Formula  Case  Theory  Remark  Mean F-Ga ICOHP (added F bonded to 2 Ga, with at least one of those over 0.6 Å above it) [eV]  Mean F-Ga bond order ICOBI (added F bonded to 2 Ga, with at least one of those over 0.6 Å above it)
F-covered GaAs(110) at a coverage of 13.3 F atoms/nm², starting from the clean surface  1.35 nm² cell  r2SCAN+rVV10  a rebuilt layer, which a real surface needn't reach; from a provisional projection  -4.23  0.37